First-principles data

MgLaAg2Zn2 (P-3m1, no. 164) | PET-MAD-S 1.6 (machine-learned potential) (remark: without LO-TO splitting) | highest phonon wavenumber at q = 0 (without LO–TO splitting): 199 1/cm
Ni2Ru3 (R-3m, no. 166) | GGA-PBEsol (remark: without LO-TO splitting) | highest phonon wavenumber at q = 0 (without LO–TO splitting): 255 1/cm